DFT results

Compound	Symmetry	System	Theory	E_vac − E_VBM [eV]
(110) CsNbB2O6 surface	No. 31	a half-occupied layer of O termination above B, a half-occupied layer of O and O, from the bulk band edges	HSE06	6.8
(001) SrFeTeO6 surface	No. 5	a half-occupied layer of Sr termination above O, from the bulk band edges	r²SCAN	3.6
Na2Ta4O11	R-3c	(10-14) surface, ending in O over Na, from the bulk band edges	HSE06	8.4
(100) cubic double perovskite Sr2AlTaO6 surface	-	AlTaO4 termination above Sr2O2, from the bulk band edges	r²SCAN	6.3